Cs2SnHgBr6 in Fm-3m, neutral Sn interstitial, 40-atom cell, from the pure elements by DFT (LDA) (remark: doubtful) → defect formation energy 1.8 eV
SrAuZn11 in P-1, neutral Zn vacancy (next to 10 Zn), 26-atom cell, from the pure elements by PET-OMat-S (machine-learned potential) → defect formation energy 0.5 eV
Al1 Ca2 Ga3 Pt4 in #115, neutral missing platinum atom (site 2 of 3), 30-atom cell, μ$_i$ = μ$_i$(pure element) by rev-vdW-DF2 (remark: doubtful: it includes the strain energy of another functional's geometry) → defect formation energy 1.8 eV
Au1 Pd2 Sn1 in #123, neutral interstitial oxygen atom, 32-atom cell, μ$_i$ = μ$_i$(pure element) by DFT-PBEsol → defect formation energy 0.0 eV
Fe1 Hf4 Pt1 in #124, neutral missing platinum atom, 24-atom cell, μ$_i$ = μ$_i$(pure element) by vdW-DF2 (remark: doubtful: it includes the strain energy of another functional's geometry) → defect formation energy 2.5 eV
Cd1 S1 Se4 Zn4 in #119, neutral sulfur self-interstitial, 30-atom cell, μ$_i$ = μ$_i$(pure element) by DFT-PBEsol → defect formation energy 1.4 eV
O3 Ti1 V1 in #155, neutral missing oxygen atom (site 2 of 2), 40-atom cell, μ$_i$ = μ$_i$(pure element) by DFT-r2SCAN → defect formation energy 6.0 eV
Ir1 Mg5 Pt4 in #123, neutral magnesium-on-platinum antisite (next to 8 Mg and 6 Pt), 40-atom cell, μ$_i$ = μ$_i$(pure element) by DFT-PBEsol → defect formation energy 1.5 eV
In3 N2 P1 in #156, neutral missing phosphorus atom (site 1 of 2), 36-atom cell, μ$_i$ = μ$_i$(pure element) by r2SCAN+SOC (remark: doubtful: it includes the strain energy of another functional's geometry) → defect formation energy 0.4 eV
Cu1 Mg1 Pd1 Zr1 in #216, neutral magnesium-on-palladium antisite, 32-atom cell, μ$_i$ = μ$_i$(pure element) by DFT (LDA) (remark: doubtful: it includes the strain energy of another functional's geometry) → defect formation energy 1.6 eV
Ge3 Nb1 Si1 Ti1 in #5, neutral silicon-on-niobium antisite, 36-atom cell, μ$_i$ = μ$_i$(pure element) by rev-vdW-DF2 (remark: doubtful: it includes the strain energy of another functional's geometry) → defect formation energy 3.8 eV
TaNb7N4 in P3m1, neutral Nb-on-Ta antisite, 48-atom cell, from the pure elements by OFR2 (remark: doubtful: it includes the strain energy of another functional's geometry) → defect formation energy -0.1 eV
N7 Sc4 Y3 in #71, neutral missing yttrium atom (site 2 of 2), 28-atom cell, μ$_i$ = μ$_i$(pure element) by DFT-PBEsol (remark: doubtful) → defect formation energy 9.3 eV
Al1 Ga4 In1 Sb6 in #6, neutral gallium-on-antimony antisite (site 5 of 6), 24-atom cell, μ$_i$ = μ$_i$(pure element) by DFT-HSE06 (remark: doubtful: it includes the strain energy of another functional's geometry) → defect formation energy 1.7 eV
Pt1 Ta1 Te5 in #63, neutral tellurium-on-platinum antisite, 42-atom cell, μ$_i$ = μ$_i$(pure element) by rVV10 (remark: doubtful) → defect formation energy 2.2 eV
Al5 Pt1 Rh4 in #123, neutral missing aluminum atom (site 2 of 3), 40-atom cell, μ$_i$ = μ$_i$(pure element) by BLYP (remark: doubtful: it includes the strain energy of another functional's geometry) → defect formation energy 0.7 eV
Au4 Ge3 Sr2 Zn1 in #115, neutral missing gold atom (site 2 of 3), 30-atom cell, μ$_i$ = μ$_i$(pure element) by DFT-r2SCAN → defect formation energy 0.8 eV
Ta3Mo3C4 in P4mm, neutral Ta-on-Mo antisite (site 1 of 3), 40-atom cell, from the pure elements by DFT-PBEsol → defect formation energy -0.5 eV
Al1 In2 P1 Sb2 in #156, neutral missing antimony atom (site 1 of 4), 48-atom cell, μ$_i$ = μ$_i$(pure element) by DFT-PBEsol → defect formation energy 2.0 eV
ZrPtSSe3 in Pm, neutral S-on-Pt antisite, 24-atom cell, from the pure elements by PET-OMat-S+D3(BJ) (machine-learned potential) → defect formation energy 1.9 eV
ordered MoS$_{1.75}$Te$_{0.25}$ in #8, neutral missing molybdenum atom (site 4 of 4), 24-atom cell, μ$_i$ = μ$_i$(pure element) by PET-OMat-S+D3(BJ) (machine-learned potential) → defect formation energy 4.8 eV
As3 Sb2 Te1 Y6 in #2, neutral tellurium self-interstitial, 36-atom cell, μ$_i$ = μ$_i$(pure element) by DFT-PBEsol → defect formation energy 3.2 eV
Cs1 Cu1 Na2 O2 in #139, neutral missing sodium atom, 30-atom cell, μ$_i$ = μ$_i$(pure element) by DFT-r2SCAN → defect formation energy 2.0 eV
Cd3 Se1 Te2 in #3, neutral missing tellurium atom (site 3 of 3), 24-atom cell, μ$_i$ = μ$_i$(pure element) by DFT-r2SCAN → defect formation energy 2.7 eV
Ir1 Ni1 Se4 in #12, neutral missing iridium atom, 36-atom cell, μ$_i$ = μ$_i$(pure element) by HSE06+D3(BJ) (remark: doubtful: it includes the strain energy of another functional's geometry) → defect formation energy 2.5 eV
Sr2Pt3Sn in R-3m, neutral H interstitial, 24-atom cell, from the pure elements by MS0 (remark: doubtful: it includes the strain energy of another functional's geometry) → defect formation energy -0.1 eV
Cd2 Mg1 O8 Zn5 in #6, neutral missing cadmium atom (site 1 of 2), 32-atom cell, μ$_i$ = μ$_i$(pure element) by AM05 (remark: doubtful: it includes the strain energy of another functional's geometry) → defect formation energy 4.7 eV
Fe-langasite Ba$_3$Fe$_3$Si$_2$TaO$_{14}$, neutral missing oxygen atom (site 1 of 3), 46-atom cell, μ$_i$ = μ$_i$(pure element) by DFT-PBEsol (remark: not the ground state) → defect formation energy 5.4 eV
Au1 Ba2 Cl1 O2 in #166, neutral missing barium atom, 42-atom cell, μ$_i$ = μ$_i$(pure element) by DFT (LDA) (remark: doubtful: it includes the strain energy of another functional's geometry) → defect formation energy 7.3 eV
As2 Si2 Ta1 V1 in #99, neutral tantalum-on-arsenic antisite (next to 4 As, 4 Ta and 1 V), 24-atom cell, μ$_i$ = μ$_i$(pure element) by MACE-MPA-0 (machine-learned potential) → defect formation energy 2.6 eV
Al2 In1 N6 Sc3 in #10, neutral missing nitrogen atom (next to 4 Al and 2 Sc), 24-atom cell, μ$_i$ = μ$_i$(pure element) by DFT-PBEsol → defect formation energy 3.6 eV
Ca5Bi3 in P63/mcm, neutral Ca-on-Bi antisite, 32-atom cell, Ca-rich by r2SCAN+SOC (remark: doubtful: it includes the strain energy of another functional's geometry) → defect formation energy 1.4 eV